With DFT-r2SCAN, we obtain for pyrite-type germania a shear modulus of 171 GPa and a Young's modulus of 426 GPa. As measured, GeO2 (amorphous, vitreous) has a Young's modulus of 45 GPa (77 K). As measured, GeO2 (tetragonal, P42/mnm) has a shear modulus of 150 GPa (isotropic average).
Calculations on cubic Al₇Si in #225 with DFT-r2SCAN yield a shear modulus of 32 GPa and a Young's modulus of 85 GPa.
With r2SCAN+rVV10, we obtain for rhombohedral Cu₃VTeS₃ in #160 a shear modulus of 28 GPa and a Young's modulus of 71 GPa.
With DFT-r2SCAN, we obtain for rhombohedral CdHfN₂ in #166 a shear modulus of 74 GPa and a Young's modulus of 197 GPa.
Calculations on hexagonal perovskite Ba₅Ta₄O₁₅ with DFT-r2SCAN yield a shear modulus of 67 GPa and a Young's modulus of 172 GPa.
Calculations on hexagonal WRe₃C₂ in #194 with DFT-PBEsol yield a shear modulus of 255 GPa and a Young's modulus of 634 GPa.
Calculations on perovskite sodium magnesium hydride with DFT-r2SCAN yield a shear modulus of 20 GPa and a Young's modulus of 49 GPa.
With r2SCAN+rVV10, we obtain for triclinic NiPdP₄ in #2 a shear modulus of 71 GPa and a Young's modulus of 179 GPa.
With r2SCAN+U, we obtain for monoclinic cesium dimolybdate in #9 a shear modulus of 10 GPa and a Young's modulus of 23 GPa.
With DFT-PBEsol, we obtain for CsCl-type HfCo a shear modulus of 46 GPa and a Young's modulus of 124 GPa.
With DFT-r2SCAN, we obtain for monoclinic NaGdMnTiO₆ in #7 a shear modulus of 105 GPa and a Young's modulus of 266 GPa.
Calculations on monoclinic InGa₃O₆ in #8 with DFT-r2SCAN yield a shear modulus of 56 GPa and a Young's modulus of 141 GPa.